Within HSE06, the Li$_{Al}$-V$_{N}$ complex in aluminum nitride (charge +2, spin 1/2, about Cs symmetry, nucleus: N with 4 Al at 1.87 to 1.90 Å, 2.91 Å from the atom with the most spin) is found to have an isotropic ¹⁴N hyperfine coupling a of 2.56 MHz, an axial ¹⁴N hyperfine coupling b (A∥ = a + 2b) of 2.51 MHz, a quadrupole coupling eQVzz/h of ¹⁴N of 0.24 MHz, a field-gradient asymmetry η of 0.33, a net spin on the atom (in its Voronoi cell) of 0.043 electrons and a net s spin on the atom (in its PAW sphere) of 0.002 electrons.